Calculations on out-diffusion of fluorine at the stepped (211) surface of iridium (the most weakly bound atom of an adsorbed layer of 5.5 F atoms/nm² (4 per cell), with the others left on the surface, from its most stable site up to 2.15 Å deep to that on the surface) with RPBE on rescaled rev-vdW-DF2 geometries (remark: not checked against measurements; a host atom moved far off its site; metastable, as a structure with a displaced host atom lies lower; the saddle leads to a state with a displaced host atom) yield an Ea (overall, without ZPE) of 0.07 eV.